When MgHgI4 [P-4m2, tetragonal] is calculated with HSE06@PBE, the calculated electronic band gap is 2.69 eV. When SnSiGe2 [Pmm2, orthorhombic] is calculated with DFT-PBE, the V/N is 26.0 Å3/atom. When beta-FeB (ferromagnetic (010) planes stacked antiferromagnetically) is calculated with DFT (LDA) (remark: doubtful: it includes the strain energy of another functional's geometry), the ΔE relative to the FM-initialized calculation is 63.05 meV per Fe atom. When BaCa2As2 [P-3m1, trigonal] is calculated with DFT (LDA), the ρ is 3.933 g cm⁻³, the mean nearest-neighbour distance is 2.993 Å, the unit cell dimension a is 4.791 Å, the c-axis length is 7.803 Å and the avg. NN distance at the As site (7 neighbors) is 3.125 Å.